Compound	System	Method	Remark	Fraction of sites where charge state +2 has the lowest formation energy [%]	Fraction of sites where charge state 0 has the lowest formation energy [%]
V_O defect in amorphous In-Ga-Zn oxide, In/Ga/Zn = 3/1/1	28 sampled sites that can trap electrons, Fermi level at the conduction band minimum	HSE06 (relaxed in HSE06)	a learned potential made the glass; not checked against measurements	82	18
V_O defect in amorphous In-Mg-Zn oxide, In/Mg/Zn = 3/1/2	11 sampled sites that can trap electrons, Fermi level at the conduction band minimum	HISS	a learned potential made the glass; not checked against measurements	73	27